DFT results

ordered MoTe₁.₂₅Se₀.₅S₀.₂₅, ultrathin sheet; HSE06 (remark: doubtful); ionization energy: 5.30 eV
Li₃LaAs₂, (10-10) surface slab, ~11 Å thick, outermost Li replaced by Cu; HSE06; ionization energy: 5.08 eV
InAlAsSb (space group P3m1), (11-20) surface, 8.6 Å film; WC; ionization energy: 4.90 eV
(11-20) CaZrNi₂Sb₂ surface (space group R3m, No. 160), 8.7 Å thick; PBEsol; ionization energy: 3.78 eV
MgZrN2, (001) film, about 11 Å thick ({11-20} on the underlying hexagonal axes), with Cd for the outermost Mg; rev-vdW-DF2; ionization energy: 4.25 eV
(100) ordered CdS₀.₈Se₀.₂ surface (space group I-4, No. 82), 9.3 Å thick; LDA; ionization energy: 5.76 eV
Ag2PdF4, (010) film, about 9 Å thick (on the ordered crystal's own axes); BLYP; ionization energy: 5.52 eV
TiVO4 (space group C2221), (110) surface, 4.6 Å film; WC; ionization energy: 5.42 eV
BiSO (space group I4/mmm), (100) surface, 3.9 Å film; PBEsol; ionization energy: 5.26 eV
RbGeF2Cl (space group P21/m), (010) surface, 18.0 Å film; HSE06; ionization energy: 6.57 eV
(11-20) Al₂BP₂As surface (space group P3m1, No. 156), 9.2 Å thick; PBEsol+D3(BJ); ionization energy: 5.04 eV
(001) ordered NaBr₀.₂I₀.₈ surface (space group I4/mmm, No. 139), 15.8 Å thick; LDA; ionization energy: 6.36 eV
(11-20) SrHfP₂ surface (space group R3m, No. 160), 9.6 Å thick; r²SCAN+SOC; ionization energy: 3.41 eV
Sn3O4 (space group P21/c), sheet, 2 layers; BEEF-vdW; ionization energy: 5.27 eV
PdBiTe (space group P213), (001) surface, 6.6 Å film; r²SCAN; ionization energy: 4.68 eV
(100) Zr₂N₂O surface (space group I4/mmm, No. 139), 10.0 Å thick; r²SCAN+D3(BJ)-ATM; ionization energy: 4.80 eV
(100) ordered PbSe₀.₅Te₀.₅ surface (space group Pmmn, No. 59), 4.4 Å thick; HSE06; ionization energy: 4.82 eV
(11-20) PdNiF₆ surface (space group R-3, No. 148), 9.8 Å thick; PBEsol+U; ionization energy: 7.83 eV
SrN6 (space group Fddd), (010) surface, 8.6 Å film; r²SCAN; ionization energy: 5.75 eV
(010) Pb₂CdSe₂Te surface (space group Immm, No. 71), 6.1 Å thick; HSE06 (remark: doubtful: this k-mesh is coarse for a metal); ionization energy: 4.79 eV
Li2TeI6 (space group R-3), sheet, 2 layers; LDA; ionization energy: 6.54 eV
(010) ordered GaP₀.₂As₀.₆Sb₀.₂ surface (space group Cm, No. 8), 6.0 Å thick; HSE06; ionization energy: 5.38 eV
(110) BeCdO₂ surface (space group I-42d, No. 122), 6.5 Å thick; HSE06; ionization energy: 6.66 eV
InSbTe₃ (space group Pnma, No. 62), ultrathin sheet, 1L; r²SCAN+D3(BJ); ionization energy: 5.04 eV
Pb3CdSeTe3 (space group Cm), (010) surface, 8.8 Å film; HISS; ionization energy: 5.46 eV
PbCN2 (space group Pnma), sheet, 2 layers; TPSS; ionization energy: 4.41 eV
RbMgCrBr₆, (11-20) surface slab, ~10 Å thick, outermost Br replaced by Cl; WC; ionization energy: 5.96 eV
(100) CaAg₂SnS₄ surface (space group I-42m, No. 121), 15.3 Å thick; r²SCAN+D3(BJ)-ATM; ionization energy: 5.88 eV
BiRhBr₆, V_Bi⁰ in a sheet, supercell of 32 atoms; HSE03; ionization energy: 7.14 eV
Sb₆SeTe₈, ultrathin sheet; PBEsol; ionization energy: 4.96 eV
ThCl4 (space group I41/a), (110) surface, 9.1 Å film; HISS+SOC; ionization energy: 9.81 eV
(110) NaPoSe₂ surface (space group I4₁/amd, No. 141), 8.4 Å thick; r²SCAN+SOC; ionization energy: 4.38 eV